First-principles data

r²SCAN predicts that an O atom (bonded to 4 In; to 4 In and 1 Zn without the defect; 2.63 Å from the defect) at an O vacancy holding two H (charge 0; as two H on metals; the missing O was bonded to 2 In and 1 Ga; nearest metals Ga at 1.9 Å, In at 2.0 Å, In at 2.5 Å, Zn at 3.1 Å and Ga at 3.4 Å) in InGaZnO4 (amorphous, quench rate = 3 K/ps) (remark: not checked against measurements; a learned potential made the glass; with the core hole its sign may differ) has an O 1s binding energy shift in the initial-state approximation, relative to the O mean in the pristine film of 0.14 eV and an initial-state chemical shift of the O 1s XPS binding energy from the same atom's defect-free value of 0.07 eV.